First-principles data

Compound	Symmetry	System	Functional	Remark	E_surf [J/m²]
KNiPO4(100) slab	#33	-	r²SCAN+U	may be polar	1.1
AgHg2GaTe4(110) slab	#121	-	r²SCAN+rVV10	-	0.3
SrLaZnRuO6(111) slab	#7	-	DFT (r2SCAN)	may be polar	1.3
Ga4SnO8(20-1) slab	#12	-	DFT (r2SCAN)	-	0.8
epsilon-NbN(10-11) slab	#194	-	DFT (r2SCAN)	-	1.5
BaYCuSe3(130) slab	#63	-	DFT (r2SCAN)	-	0.4
In2Ga(111) slab	#12	-	r²SCAN+rVV10	perhaps lowered by a distortion	0.5
Mg3ZnTe4(102) slab	#121	-	r²SCAN+rVV10	-	0.5
double perovskite La2ZnRhO6(10-2) slab	-	-	DFT (r2SCAN)	-	1.3
Ca6ZnMnO8(100) slab	#123	-	r²SCAN+U	perhaps lowered by a distortion	0.7
Hf5Al3N(21-31) slab	#193	-	DFT (r2SCAN)	-	2.1
PdTeCl2	P-1	(001) surface	r²SCAN+rVV10	-	0.2